Simulation summary

With GGA-PBEsol, we obtain for Sc2HfRu3 (P-3m1, No. 164) an electronic DOS in a window of about ±0.4 eV centered on the Fermi energy of 0.678 states/eV per atom. With GGA-PBEsol, we obtain for LaCrF6 (Fm-3m, No. 225) a compression modulus of 84 GPa. With HSE12, we obtain for the (100) Mg2Y2Cu surface (Ibam, No. 72) (12.7 Å film) a calculated band-gap energy of 0.00 eV. With PBEsol+DMFT, we obtain for substitutional Li in alpha-cobalt (P63/mmc, No. 194) (1 in 36) a largest lasting magnetic moment of any d shell in the paramagnetic regime of 0.733 μ_B and a max. instantaneous d moment of 1.605 μ_B. With GGA-PBEsol, we obtain for the (10-10) MnCoGe surface (P63/mmc, No. 194) (3.5 Å film) a mean nearest-neighbour distance of 2.361 angstrom, a height difference between the highest and lowest nuclei in the film of 2.733 angstrom and a closest atom–atom distance of 2.287 angstrom. Calculations on α-TiCr2 with PBEsol+DMFT yield a largest lasting magnetic moment of any d shell in the paramagnetic regime of 0.115 μ_B and a max. instantaneous d moment of 1.985 μ_B. With MVS, we obtain for the (010) surface of NaSnF2Br (P21/m) (4.0 Å film) a conduction band minimum below the vacuum level of 1.53 eV. Calculations on LaRhGe (C2/m, No. 12) with r2SCAN+SOC yield a ΔH_f of -0.94 eV per atom. Calculations on the neutral Cd vacancy (site 2 of 4) in Cd4Zn2S3Te3 (P1, No. 1) (24-atom cell, from the pure elements) with PET-OMAD-S (machine-learned potential) yield a formation energy of 2.25 eV. With GGA-PBEsol, we obtain for the neutral Sc vacancy (8-fold site) in Sc4PdAg3 (P4/mmm, No. 123) (32-atom cell) an electronic DOS in a window of about ±0.4 eV centered on the Fermi energy of 0.925 states/eV per atom. With TM, we obtain for MoWCo3Pt4 (Cm, No. 8) (remark: doubtful: it includes the strain energy of another functional's geometry) a ΔH_f of -0.17 eV per atom. With r²SCAN, we obtain for the (110) TaSi2C3 surface (Cmc21, No. 36) (4.9 Å film) an E_surf of 2.41 J/m^2. Calculations on Sr2PdZn (R3m) with vdW-DF3-opt2 yield an electronic DOS in a window of about ±0.2 eV centered on the Fermi energy of 0.620 states/eV per atom. With HSE, we obtain for the (10-10) La3Rh2In3 surface (P-62m, No. 189) (19.8 Å film) an electronic DOS in a window of about ±0.2 eV centered on the Fermi energy of 0.527 states/eV per atom. With SCAN+rVV10, we obtain for InAl4P2As3 (Cm) (remark: doubtful) a CBM effective mass of 0.32 m₀. With PBEsol+DMFT, we obtain for FeCo2Al3 (P4/mmm, No. 123) a largest lasting magnetic moment of any d shell in the paramagnetic regime of 0.485 μ_B, a max. instantaneous d moment of 1.679 μ_B and a quasiparticle mass enhancement factor m*/m_b of 1.544.